Computed values

Formula, Symmetry, Functional, Electron effective mass [m_e]
AgIn(SeO3)2, Pnma, r²SCAN, 0.85
silver niobium oxide AgNb3O8, Ibam, r²SCAN, 1.80
CsNaPH, P3m1, r2SCAN+rVV10, 0.38
Na3UCl7, P1, r2SCAN+U, 39.00
Mn2F7, P-1, r2SCAN+U+rVV10, 50.00
RbFeF3, Cmmm, r2SCAN+U, 39.00
lithium chromium tantalum oxide Li4CrTaO6, C2, r2SCAN+U, 2.30
hexagonal CsCuCl3, P6122, r2SCAN+rVV10, 16.00
CsCdScO3, Cmcm, r²SCAN, 0.48
CoPO4, I-4, r2SCAN+U, 9.60
Bi3S4Cl, C2/m, r2SCAN+rVV10, 0.18
zinc scandium gallium oxide ZnScGaO4, R3m, r²SCAN, 0.37
bismuth selenide BiSe2, P1, r2SCAN+rVV10, 0.30
Ca(SH)2, P-3m1, r2SCAN+rVV10, 0.66
Ba2Pb(OH)6, R-3, r2SCAN+rVV10, 2.00
ordered CsMg0.5Zn0.5F3, R-3m, r²SCAN, 0.57
Cs4RbBr5, I4/mmm, r2SCAN+rVV10, 0.39
NaInSn2F8, P2/m, r2SCAN+rVV10, 0.64
C5H8N4O2, Pca21, r2SCAN+rVV10, 13.00
strontium silver hafnium fluoride SrAg2HfF8, Pmmm, r²SCAN, 0.59
potassium cerium neptunium sulfide K3Ce3NpS8, R-3m, r2SCAN+rVV10, 7.80
Cs4Pu3Si4O17, C2/m, r²SCAN, 1.20
francium lutetium oxide FrLuO2, P63/mmc, r²SCAN, 0.40
bismuth indium sulfide Bi2In4S9, P-3c1, r²SCAN, 0.72